Formula & Symmetry & Method & Remark & Result \\
\hline
Ga$_2$Ca$_2$O$_2$Se$_3$ & P$\bar{3}$m1 & r2SCAN, with a core hole & - & site-averaged selenium 3d5/2 XPS binding energy calculated with a core hole 54.44 eV; site-to-site spread in Se 3d5/2 binding energy (max − min) 2.92 eV \\
rock-salt YSb & Fm$\bar{3}$m & phonons alone in r2SCAN, at 300 K & - & electronic mean free path ℓ at T = 300 K calculated with r²SCAN 33.6 nm \\
Rb3GaO3 & C2/m & DFT-HSE06 & without LO-TO splitting & ω$_{max}$(Γ) 635 cm-1 \\
Re2P & Pnma & r2SCAN, from the optical spectrum & - & Drude plasma energy ħω_p 4.37 eV \\